Calculated properties

Compound	Symmetry	Functional	θ_CW [K]
GdNi2O4	C2/c	r2SCAN+U	-0.76
LiOsF6	No. 148	r²SCAN	-11
Ni2(TeO3)Cl2	P21/m	r2SCAN+U+rVV10	-50
Ba2NiOsO6	P-3m1	r²SCAN	155
CrPSeS3	No. 12	r2SCAN+rVV10	82
BaGdCo2O5	No. 123	r²SCAN	-25
CaLaMo2O6	No. 6	r²SCAN	-328
AuS2O6F2	No. 2	r2SCAN+rVV10	-40